Task: estimate the RPBE//rev-vdW-DF2 result for the surface reaction CH3CH2OH(ads) → CH3CH2O(ads) + H(ads) on Cp-covered Ir(111) (1.9 Cp nm⁻²) (A = 1.61 nm²) (remark: not checked against measurements; the layer has a lower arrangement that the search missed).
Answer: surface reaction energy ΔE, each adsorbate in its own cell 0.18 eV

Task: estimate the RPBE//rev-vdW-DF2 result for Cp–SiH3 bond breaking, cyclo[CH(SiH3)CHCHCHCH]* → (Cp)* + SiH3*, on Mo/Si-terminated tetragonal MoSi2 (110) (remark: not checked against measurements).
Answer: surface reaction energy ΔE, each adsorbate in its own cell 0.19 eV

Task: estimate the RPBE//r2SCAN+rVV10 result for the etch step (*GeH)(*Si)2Si(OH) + HBr(g) → (*Si)2SiBr(OH) + *GeH2 (HBr breaking the Si-Ge dimer bond) on Si0.5Ge0.5(100), OH-terminated Si and H-terminated Ge in each dimer, on alternate sides of the row (initial-state d(Si–O) = 1.66 Å, d(Si–Si) = 2.35, 2.37 Å, d(Si–Ge) = 2.47 Å, 1.22 nm² surface cell) (remark: not checked against measurements; one random arrangement of the alloy).
Answer: reaction energy from the separated reactants to the product -0.31 eV

Task: estimate the RPBE//rev-vdW-DF2 result for the reaction Hf(HN(CH3)2)CpN* → HfCpN* + HN(CH3)2* on Hf/N-terminated HfN(100) (remark: this method puts whole depositions too far uphill).
Answer: surface reaction energy ΔE, each adsorbate in its own cell -0.19 eV

Task: estimate the RPBE//rev-vdW-DF2 result for the reaction H2* + Cl* → HCl* + H* on Al/Cu-terminated θ-CuAl2(101) (remark: not checked against measurements).
Answer: surface reaction energy ΔE, each adsorbate in its own cell 1.08 eV

Task: estimate the optB88-vdW//rev-vdW-DF2 result for the reaction Cu(CF2C(O)CHC(CF3)O)(cod)* → Cu(cod)* + CF2C(O)CHC(CF3)O* on Al/Cu-terminated η2-CuAl(001) (axes b < c < a) (cod: 1,5-cyclooctadiene) (remark: this method puts whole depositions too far uphill).
Answer: surface reaction energy ΔE, each adsorbate in its own cell -0.56 eV

Task: estimate the optB88-vdW//rev-vdW-DF2 result for the dissociation of adsorbed CHCCH(O)CHCCH into adsorbed CHCCHCH(O)CC and H on Rh(100) (remark: not checked against measurements).
Answer: surface reaction energy ΔE, each adsorbate in its own cell 0.30 eV

Task: estimate the rev-vdW-DF2 result for CH3CH2OH* → CH3CHOH* + H* on acac-precovered Mo(110) (2.3 acac/nm²) (1.75 nm² cell, acac: acetylacetonate) (remark: not checked against measurements; the layer has a lower arrangement that the search missed).
Answer: surface reaction energy ΔE, each adsorbate in its own cell -0.02 eV

Q: What does RPBE//r2SCAN+rVV10 give for the etch step (*Si)3SiBr + Cl(g) → Si-Cl-Si, with the radical bridging the two atoms whose bond has parted (Cl• breaking the Si-Si back bond) on Si(111) whose top-layer Si atoms each carry one Br (cell area 1.15 nm²) (remark: not checked against measurements; without the halogen atom's spin-orbit coupling)?
A: The lowest reaction energy found among the sites, separated reactants to product is 1.17 eV.

Task: estimate the rev-vdW-DF2 result for the reaction ZrF4* + AlI3* → AlFI3* + ZrF3* on Al-terminated D023-ZrAl3(110) (remark: this method puts whole depositions too far uphill).
Answer: surface reaction energy ΔE, each adsorbate in its own cell 1.50 eV

Task: estimate the ωB97M-V//r2SCAN+rVV10 result for the reaction GaCl(g) + H* → GaHCl* (insertion in a surface bond) at a surface Al atom on H/AlN(0001) (H coverage of 3/4 monolayer, surface supercell of 1.00 nm²) (remark: not checked against measurements; other bonds change too).
Answer: reaction energy relative to the separated reactants -2.27 eV

Q: What does optB88-vdW//rev-vdW-DF2 give for H2O* → OH* + H* on acac-precovered Ru(0001) (2.5 acac/nm²) (1.59 nm² cell, acac: acetylacetonate) (remark: not checked against measurements)?
A: The surface reaction energy ΔE, each adsorbate in its own cell is -0.08 eV.